Computed values

| Compound | Case | Theory | Remark | Result |
|---|---|---|---|---|
| C_i near the SiO2/Si(001) interface in model 2 | 1.3 Å into Si from interface 1, 3 Si bonds at q = +1, 3 Si bonds at q = -2 | TASK | one site in one model; one charge is only metastable; its rebonding leaves an atom further out short of a bond; the same calculation in HSE06 missed its lab check | transition level above valence band of Si (-1/-2) 1.33 eV |
| O vacancy with added Cl near the interface of HfO2/SiO2 on Si(001) | d = 0.1 Å from interface 1 (upper Si(001)/a-SiO2 interface) into amorphous SiO2 | r2SCAN | one site in one model; one charge is only metastable; the passivant doesn't stay bonded at the defect; its rebonding leaves an atom further out short of a bond; its depth differs with its charge; the same calculation in HSE06 missed its lab check | transition level above valence band of Si (0/-1) -1.71 eV |